Simulation summary

* Pt2 W3 in P6$_{3}$/mmc, hexagonal: HSE06 density of electronic states g(E) within roughly 0.2 eV on either side of the Fermi level 0.907 states/eV per atom
* Cd2 N4 Nb1 W1 in P$\bar{6}$m2, hexagonal, at 2.5 GPa: PBEsol density of electronic states g(E) within roughly 0.2 eV on either side of the Fermi level 0.346 states/eV per atom
* CoGe2 in C2/m: BEEF-vdW density of electronic states g(E) within roughly 0.2 eV on either side of the Fermi level 0.494 states/eV per atom
* MgScIr4 in F-43m, -0.5% uniaxial strain along [111]: HSE06 density of electronic states g(E) within roughly 0.2 eV on either side of the Fermi level 0.635 states/eV per atom, strain energy E$_{s}$ 0.406 meV/atom, uniaxial stress σ (positive in tension) -1.567 GPa
* Al5 Ir3 Pt2 in P4/mmm, tetragonal: PBEsol density of electronic states g(E) within roughly 0.2 eV on either side of the Fermi level 0.217 states/eV per atom
* Ta1 V7 in I4/mmm, tetragonal, at 4 GPa: r2SCAN density of electronic states g(E) within roughly 0.2 eV on either side of the Fermi level 1.641 states/eV per atom
* full-Heusler ZrCo$_{2}$Ga, -2% biaxial strain in the (001) plane: rMS-RPBEl density of electronic states g(E) within roughly 0.2 eV on either side of the Fermi level 0.375 states/eV per atom, avg. Fermi velocity v$_{F}$ 3.397 10⁵ m/s, degree of spin polarisation around E$_{F}$ 92.27 %, maximum site-projected spin moment 0.698 μB, strain energy E$_{s}$ 8.839 meV/atom, mean in-plane normal stress in the tension-positive convention -4.856 GPa
* Ni3 P2 in P$\bar{4}$m2, tetragonal, +3% uniaxial strain along [100]: optB88-vdW density of electronic states g(E) within roughly 0.2 eV on either side of the Fermi level 0.748 states/eV per atom
* Ni4 Rh1 Ta1 in F$\bar{4}$3m, cubic: optB88-vdW density of electronic states g(E) within roughly 0.2 eV on either side of the Fermi level 1.105 states/eV per atom
* calcium nickel nitride (CaNiN) in P4/mmm, tetragonal, -1.6% uniaxial strain along [001]: PBEsol density of electronic states g(E) within roughly 0.2 eV on either side of the Fermi level 0.458 states/eV per atom, avg. Fermi velocity v$_{F}$ 4.879 10⁵ m/s, strain energy E$_{s}$ 6.192 meV/atom, uniaxial stress σ (positive in tension) -8.858 GPa
* Nb8Rh in I4/mmm: r2SCAN density of electronic states g(E) within roughly 0.2 eV on either side of the Fermi level 0.844 states/eV per atom
* Au5 Hf1 Zn4 in P4/mmm, tetragonal, +2% biaxial strain in the (001) plane: TM density of electronic states g(E) within roughly 0.2 eV on either side of the Fermi level 0.413 states/eV per atom